Simulation summary

When Sm-doped monoclinic HfO₂ (P21/c) with Sm on 18.8% of cation sites and charge-compensating vacancies on 4.69% of O sites (no applied stress, one SQS realization with cell contents Hf₂₆Sm₆O₆₁) is calculated with DFT (PBEsol) (remark: not checked against measurements), the mean optical permittivity is 4.80.
We ran LAK on r²SCAN geometries on an O atom (bonded to 3 In and 1 Zn; 3.09 Å from the defect) at an O vacancy holding two H (charge 0; as two H on metals; the missing O was bonded to 3 In and 1 Zn; nearest metals In at 2.0 Å, In at 2.5 Å, Zn at 2.5 Å, In at 2.7 Å and In at 2.8 Å) in amorphous In-Ga-Zn oxide (In:Ga:Zn = 5:1:3) (remark: such values missed their lab check; a learned potential made the glass; includes a lasting rearrangement of the glass) and found that its quadrupole coupling C_Q of ¹⁷O is 0.98 MHz.